First-principles data

P diffusion along the coincidence interface of Ir(111) with O-terminated α-quartz SiO2(0001), lattices matched 13:4 by surface cells, in-plane rotation 13.9°, SiO2 lattice strained to fit by -0.4% and -0.4%; r²SCAN (remark: this method missed its lab check; an idealized interface; metastable, as the host can rebuild around the defect); interstitial or interstitialcy P defect energy, with the most stable P state there as zero: 0.00 eV